First-principles data

Q: What does r²SCAN give for a (11-21) slab of LaPtP [P-6m2]?
A: The surface energy γ is 1.25 J m-2.

Task: estimate the r²SCAN result for Hf4B2AsTe [Pmma].
Answer: modulus of rigidity (G) 93 GPa and elastic modulus (E) 229 GPa